[GGA-PBEsol] La3Mg3Ni2Al [P-62m], (11-20) surface, no spin: γ_surf = 0.99 J/m^2
[HSE06+D3] CsTaSb2 [I-42d]: average volume per atom = 42.6 Å3/atom
[r²SCAN] Fe7Co8Te2 [P4mm, tetragonal] (remark: the magnetic order is undecided): largest atomic magnetic moment = 3.12 μ_B, saturation magnetization = 0.00 T, modulus of the electron spin polarization P(EF) = 0.00 %, energy advantage of parallel spin alignment over the best alternative arrangement = -1 meV per magnetic atom
[r²SCAN+rVV10] Sc5Se6S2(01-12) [R-3m, rhombohedral]: γ_surf = 0.42 J/m^2